r²SCAN run on Ta3Ti2V2C7 (R-3m), Ge substituting for C (next to 3 Ta and 3 Ti), 14.3% Ge finished: cell length a = 3.075 Å, cell length c = 57.27 Å, average bond length at the dopant site (6 nearest neighbors) = 2.827 Å, change in cell volume per atom = 9.102 %
Stillinger-Weber (force field) run on ordered Cd0.6Zn0.4S0.4Te0.6 (R3m) finished: bulk modulus K = 57 GPa
GGA-PBEsol run on Rh5Sn (Cmmm), (010) slab, 17.4 Å thick finished: γ_surf = 2.84 J/m^2
r²SCAN run on ScZn2 (P6/mmm), (11-20) surface, 6.4 Å film finished: average distance from each atom to its closest neighbor = 2.639 Å, film thickness measured between the outermost atomic centers = 4.368 Å, minimum interatomic distance = 2.492 Å
r²SCAN run on vanadium (Im-3m), (111) slab, 3.4 Å thick finished: γ_surf = 2.71 J/m^2; vs lab value: V (bcc, Im-3m): mean surface energy = 2.5 J/m²
DFT-LDA run on BeZnS2 (Pmn21), (010) surface, 21.7 Å film finished: VBM depth below vacuum = 6.24 eV
rSCAN run on TaNbO5 (Pmc21) finished: computed bandgap = 3.04 eV
LDA+SOC run on uranyl difluoride (R-3m), atomically thin sheet, number of layers: 2 finished: CBM depth below vacuum = 7.06 eV
MGGAC run on MoCo3Si5 (P3m1), (11-20) slab, 5.7 Å thick finished: near-Fermi-level density of states (DOS, window half-width ≈ 0.2 eV) = 0.489 states/eV per atom
r²SCAN run on potassium lead tribromide (Cmcm) finished: hole eff. mass (directional harmonic avg.) = 0.781 mₑ, modulus of rigidity (Hill average) = 7.12 GPa, Hill Young's modulus E_H = 19.06 GPa, Hill-averaged Poisson ratio = 0.339, polycrystalline longitudinal sound velocity = 2.518 km/s, transverse acoustic velocity v_T in polycrystalline form = 1.242 km/s
HSE run on MgZr2N3 (Pnma), Cu substituting for Mg, 1 in 8 (remark: doubtful: it includes the strain energy of another functional's geometry) finished: ΔE_sub = 2.83 eV
MACE-MPA-0 (machine-learned potential) run on CsLi2YBr6 (P1), Li-site Zn (ZnLi) (site 2 of 2), 1 of 6 replaced finished: ΔE_sub = 2.85 eV
r2SCAN+rVV10 run on silicon monotelluride (R-3m), atomically thin sheet, number of layers: 3 finished: average distance from each atom to its closest neighbor = 2.672 Å, thickness d from the bottommost to the topmost atom = 20.50 Å, average layer spacing d_avg = 8.006 Å
DFT-LDA run on HfZrV2S8 (C2/m) finished: near-Fermi-level density of states (DOS, window half-width ≈ 0.4 eV) = 0.570 states/eV per atom, spin polarization near the Fermi level = 61.35 %, maximum site-projected spin moment = 0.916 μ_B
r2SCAN+SOC run on CaPtSi (P213), (001) slab, 12.6 Å thick finished: near-Fermi-level density of states (DOS, window half-width ≈ 0.2 eV) = 0.454 states/eV per atom
SG4 run on Ca2CdBi2 (Cmc21), Cd-site In (InCd), 1 of 6 replaced finished: computed ε(lowest unoccupied) − ε(highest occupied) = 0.000 eV
SevenNet-0 (machine-learned potential) run on KLa2MnO5 (Immm) finished: average volume per atom = 15.7 A^3/atom
r²SCAN run on GaAl2P2As (Cm), neutral Ga interstitial, 36-atom cell finished: greatest distance moved by any host atom = 0.270 Å
DD-r2SCANH run on CaWO4 (C2/c), Se substituting for O, 1 in 16 finished: computed largest E_g near the Fermi energy = 4.561 eV, computed ε(lowest unoccupied) − ε(highest occupied) = 4.561 eV
HSE run on Mg4La4BiSb3O2 (Amm2) finished: computed bandgap = 0.00 eV
SCAN run on TiV2 (Fd-3m), Ti-site Ta (Ta(Ti)), 1 of 8 replaced (remark: doubtful: it includes the strain energy of another functional's geometry) finished: ΔE_sub = -0.56 eV
GGA-PBEsol run on UNi4In (F-43m) finished: cell length a = 6.922 Å; vs lab value: a = 6.89 Å (UNi5 type)
HSE run on Pb6SnTe7 (R-3), Te-site Cl (ClTe) (next to 5 Pb and 1 Sn), 1 of 14 replaced (remark: doubtful: it includes the strain energy of another functional's geometry) finished: ΔE_sub = -0.04 eV
r²SCAN run on Ca3Gd4O9 (R3) finished: maximum site-projected spin moment = 6.765 μ_B
r2SCAN+SOC run on CdBi2 (I4122), Ag substituting for Cd, 1 in 8 finished: near-Fermi-level density of states (DOS, window half-width ≈ 0.4 eV) = 0.330 states/eV per atom
GGA-PBEsol run on Ta3Si (P1), Ta-site Sc (ScTa) (4-fold site), 1 of 24 replaced (remark: doubtful: it relaxed to a cell whose proportions differ from the given one's by over 8%) finished: ΔE_sub = 0.04 eV
HISS run on silicon diphosphide, atomically thin sheet finished: VBM depth below vacuum = 6.58 eV
HSE run on Sr6PdZn (P-31c), Ag substituting for Pd, 1 in 4 finished: near-Fermi-level density of states (DOS, window half-width ≈ 0.4 eV) = 0.798 states/eV per atom
r²SCAN run on TaIrCoAl (P4mm), Ti substituting for Ta, 1 in 8 finished: cell length a = 2.855 Å, cell length c = 6.674 Å, average bond length at the dopant site (12 nearest neighbors) = 2.757 Å, change in cell volume per atom = -0.305 %
HSE run on AgInBi (F-43m), (110) slab, 9.6 Å thick finished: computed bandgap = 0.00 eV
HSE run on RhCu4Zn5 (P4/mmm), (110) slab, 6.3 Å thick finished: computed bandgap = 0.00 eV
DFT-LDA run on MoCr8 (I4/mmm), (101) slab, 10.8 Å thick finished: work function Φ = 3.86 eV